Simulation summary

1. YLuNb2O8 (P2), neutral vacant Nb site (Va(Nb)) (site 2 of 2), 24-atom cell, chemical potentials of the pure elements: WC (remark: doubtful: it includes the strain energy of another functional's geometry) defect formation energy 17.01 eV
2. Sc5Co2Au (Fmmm), neutral antisite Co on the Au sublattice (Co(Au)), 32-atom cell, chemical potentials of the pure elements: DFT (r2SCAN) defect formation energy 1.88 eV
3. CoNi2CuAl4 (R-3m), neutral vacant Cu site (Va(Cu)), 32-atom cell, chemical potentials of the pure elements: DFT (PBEsol) defect formation energy 0.21 eV
4. Ti3VC2P2 (P3m1), neutral antisite vanadium on the Ti sublattice (site 3 of 3), 32-atom cell, chemical potentials of the pure elements: DFT (LDA) (remark: doubtful: it includes the strain energy of another functional's geometry) defect formation energy 0.78 eV
5. chalcopyrite AgAlS2, neutral vacant Ag site (Va(Ag)), 40-atom cell, chemical potentials of the pure elements: DFT (PBEsol) defect formation energy 1.12 eV
6. In3GaSb4 (Pmm2), neutral Sb self-interstitial (Sb(i)), 32-atom cell, chemical potentials of the pure elements: MS-PBEl (remark: doubtful: it includes the strain energy of another functional's geometry) defect formation energy 2.67 eV
7. In2Ga5P2As5 (Imm2), neutral vacant In site (Va(In)) (next to 4 As), 28-atom cell, chemical potentials of the pure elements: DFT (PBEsol) defect formation energy 2.93 eV
8. In2Ga5Sb7 (R3m), neutral vacant Sb site (Va(Sb)) (site 1 of 7), 42-atom cell, chemical potentials of the pure elements: DFT (r2SCAN) (remark: doubtful) defect formation energy 3.26 eV